Calculated properties

•N≡Ga2Al dangling bond with an added F, near the interface of Si3N4 on polar-face Al0.25Ga0.75N, 1.1 Å into the Al0.25Ga0.75N from interface 2, the N face, (000-1), of Al0.25Ga0.75N against Si3N4 / HSE06 hybrid DFT (remark: one site in one model; the site was built around H, so may be tight; a lower structure may be missing; not checked against measurements) / binding energy (positive if bound) relative to interstitial F 6.0 Å into the Al0.25Ga0.75N (Fermi level at mid-gap of Al0.25Ga0.75N): 1.01 eV
gaseous LaCp2H, name: bis(cyclopentadienyl)hydridolanthanum / G0W0@ωB97X-D3(BJ)//ωB97X-D3(BJ) (remark: not checked against measurements) / binding energy of occupied level 1 (counted from the highest, with levels of like energy grouped): 8.0 eV / binding energy of occupied level 2 (counted from the highest, with levels of like energy grouped): 8.5 eV / binding energy of occupied level 3 (counted from the highest, with levels of like energy grouped): 8.8 eV / binding energy of occupied level 4 (counted from the highest, with levels of like energy grouped): 12.2 eV / binding energy of occupied level 5 (counted from the highest, with levels of like energy grouped): 12.9 eV / binding energy of occupied level 6 (counted from the highest, with levels of like energy grouped): 13.1 eV
Si-rich a-SiN:H with 13 at.% H (Si52N56H16 model), one He atom / rev-vdW-DF2 on r²SCAN+rVV10 geometries (remark: not checked against measurements; the glass is a bond-switching model) / barrier to permeation (highest point of the easiest path through the glass, relative to the free gas, median over 5 cells): 1.30 eV / barrier to diffusion (highest point of the easiest path through the glass, relative to the lowest site, median over 5 cells): 1.24 eV
bare AlN(10-10), ordered monolayer of the phosphonic acid C4H11O3P (R-PO(OH)2 → RPO3H* + H*, R = butyl, H* on a surface anion), 3.24 molecules per nm², 1 per cell / rev-vdW-DF2 (remark: protons moved, so the layer isn't quite the equation's product) / number of gauche bonds in the tails: 0 per cell / mean number of bonds to the surface: 2 per molecule / mean bond length from the molecule's O to the surface's Al: 1.76 Å
α-cristobalite SiO2(101) terminated by 4.9 non-geminal single silanol groups per nm², reaction O-H* + MnCp2 → O-Mn(C5H5)* + CpH (first ligand exchange), 1.63 nm² cell / r²SCAN+rVV10 / length of the new Mn-O bond in the product: 1.90 Å
zircon-type hafnium(IV) silicate, Al–Y defect pair (AlSi–YHf), charge -1, spin 1/2, about Cs symmetry, nucleus: Hf with 8 O at 2.09 to 2.26 Å, 2.26 Å from the atom with the most spin / PBEsol on HSE06 geometries (remark: the isotropic part lacks core polarization) / isotropic ¹⁷⁷Hf hyperfine coupling a: -10.2 MHz / axial ¹⁷⁷Hf hyperfine coupling b (A∥ = a + 2b): -0.43 MHz
Hf–O bond cleavage in Hf(OH)3-OHf(OH)3 (a cluster model of HfO2) by H2SO4 in aqueous solution, 3 further explicit waters, etchant at 1 mol/L, its parts already together, an alternative to the lowest path found, a path on which the metal first binds the new group / ωB97M-V/C-PCM//B3LYP-D4 (remark: this method missed its lab check; the metal has fewer neighbors than in many solids, so may react far more easily than its film; the metal may hold too few waters; ωB97M-V's barriers on metals are below measured ones; forms with a further bridge, which can be much lower, were left out) / Gibbs energy barrier at 25 °C (largest rise from the reactants or any minimum reached first): 71.2 kJ/mol
O_i near the a-Al2O3/bixbyite In2O3(001) interface, 7.5 Å into the bixbyite In2O3 from interface 1, bonded to 1 In + 2 O at charge +2, bonded to 4 In at charge -2 / HSE06 hybrid DFT (remark: one site in one model; this method missed its lab check) / transition level above valence band of bixbyite In2O3 (+1/0): 1.12 eV / transition level below conduction band of bixbyite In2O3 (+1/0): 1.48 eV / transition level above valence band of amorphous Al2O3 (+1/0): 1.21 eV / transition level below conduction band of amorphous Al2O3 (+1/0): 4.22 eV